We ran r2SCAN+rVV10 on mitrofanovite Pt3Te4 and found that its net magnetic moment μ is 0.00 μ_B/atom.

We ran r²SCAN on O3 Ra1 Si1 (R-3m) and found that its net magnetic moment μ is 0.00 μ_B/atom.

We ran r2SCAN+rVV10 on P1 Pd1 S1 (Pbcn) and found that its net magnetic moment μ is 0.00 μ_B/atom.

We ran PBE0 on Hf7 O16 Si1 (P1) and found that its net magnetic moment μ is 0.00 μ_B/atom.

We ran r²SCAN on Li3Cu4Al2 (P-3m1) and found that its net magnetic moment μ is 0.00 μ_B/atom.

We ran r²SCAN on NaC6 (P6/mmm) and found that its net magnetic moment μ is 0.00 μ_B/atom.

We ran r²SCAN on Se4 Sr1 Tb2 (Pnma) (remark: 4f moments left out) and found that its net magnetic moment μ is 0.00 μ_B/atom.

We ran r²SCAN on S2 Sc4 Sn1 (R-3m) and found that its net magnetic moment μ is 0.00 μ_B/atom.

We ran r²SCAN on La1 O11 Ta3 Zr1 (C2) and found that its net magnetic moment μ is 0.00 μ_B/atom.

We ran r²SCAN on Ca1 Cu10 Mg1 (Pmmm) and found that its net magnetic moment μ is 0.00 μ_B/atom.

When Th6PdC4 (Cmcm) is calculated with r²SCAN, the net magnetic moment μ is 0.00 μ_B/atom.

When Cu1 Nb1 O3 (C2/m) is calculated with r2SCAN+U, the net magnetic moment μ is 0.00 μ_B/atom.

When La2Bi4O9 (C2) is calculated with r²SCAN, the net magnetic moment μ is 0.00 μ_B/atom.

We ran r2SCAN+rVV10 on As1 Bi1 Hg1 (P3m1) and found that its net magnetic moment μ is 0.00 μ_B/atom.

When La3 O3 Se1 (R-3) is calculated with r2SCAN+rVV10, the net magnetic moment μ is 0.00 μ_B/atom.

When P (C2/m) is calculated with HSE06+D3, the net magnetic moment μ is 0.00 μ_B/atom.

When Al5 Li5 Sr2 (Pmmm) is calculated with r2SCAN+rVV10, the net magnetic moment μ is 0.00 μ_B/atom.

We ran HSE06 on NiAs-type AlP and found that its net magnetic moment μ is 0.00 μ_B/atom.

When Al4 La1 Pt1 (Cmcm) is calculated with r²SCAN, the net magnetic moment μ is 0.00 μ_B/atom.

When O7 Pb1 Ti3 (P21/m) is calculated with r²SCAN, the net magnetic moment μ is 0.00 μ_B/atom.

We ran r²SCAN on Cd4 S2 Se1 Te1 (I-42m) and found that its net magnetic moment μ is 0.00 μ_B/atom.

We ran r²SCAN on Co1 Zn4 (I4/m) and found that its net magnetic moment μ is 0.20 μ_B/atom.

We ran r²SCAN on Au5 Ca1 Cd1 (I-4m2) and found that its net magnetic moment μ is 0.00 μ_B/atom.

We ran r²SCAN on Ag2 Cu5 (I4/mmm) and found that its net magnetic moment μ is 0.00 μ_B/atom.